| Crystal | Symmetry | Case | Theory | Atomic volume [Å^3/atom] |
|---|---|---|---|---|
| In4GaP4As | Cm | -1% biaxial strain in the (001) plane | PBEsol | 24.5 |
| rhombohedral PtRu3 | R-3m | - | SevenNet-l3i5 (machine-learned potential) | 14.4 |